Formula, Space group, Method, Modulus of rigidity [GPa], Young's modulus of elasticity [GPa], Lateral contraction ratio ν, Density [g/cm3], Bulk modulus B [GPa], Universal anisotropy index (5G_V/G_R + K_V/K_R − 6)
Ba2S3Sr, Immm, r2SCAN+rVV10, 28.9, 72.3, 0.25, 4.11, 48.6, 0.83
Nb3Ge2, P4/mbm, r²SCAN, 97.2, 249, 0.28, 8.42, 187, 0.18